Calculations on Mg2InSbO6 (R3, #146) with hybrid DFT (HSE06) yield a calculated band gap of 4.1 eV.

Calculations on AgHg2BSe4 (Pmn2_1, #31) with hybrid DFT (HSE06) yield a calculated band gap of 1.0 eV.